Simulation summary

formula; space group; system; theory; V/N [A^3/atom]
FeCoAl2; Fm-3m; at 5 GPa; PET-OMAD-S (machine-learned potential); 11.0
Sr₂Cu₂HgO₂Se₂; I4/mmm; -; DFT (PBEsol); 18.2
Hf₃Ru₂Pd; P4/mmm; -; DFT (r2SCAN); 17.3
MnZn₃Te₄; P4̄2m; -; DFT (PBEsol); 28.3
Ag₂CuAsTe₄; I4̄; -; PET-OMAD-S (machine-learned potential); 29.0
TiSnO₄; I4₁md; -; rigid-ion Morse (force field); 11.2
IrRu₃; Cmmm; -; DFT (PBEsol); 13.5
BiInSb2S6; R3m; -; DFT-LDA; 22.9
TaWInC; P6̄m2; -; HSE03; 15.1
Zr₂O; P4₂/mnm; -; SevenNet-l3i5 (machine-learned potential); 16.2
ordered Ge₀.₂₅Si₀.₇₅; P6̄m2; -3% biaxial strain in the (0001) plane; DFT (r2SCAN); 19.6
Ra2Be4AsP3; Amm2; -; DFT (r2SCAN); 19.4
ordered WSe₀.₅S₀.₅Te; P1; -; r2SCAN+D3(BJ); 23.0
ordered Hg₀.₁₂₅Zn₀.₈₇₅Te; P3m1; -; PET-MAD-S 1.6 (machine-learned potential); 29.3
W₃MoS₇O; Pm; -; r2SCAN+D3(BJ); 17.3
ordered SnSSe₀.₅Te₀.₅; P3m1; -; vdW-DF3-opt1; 25.5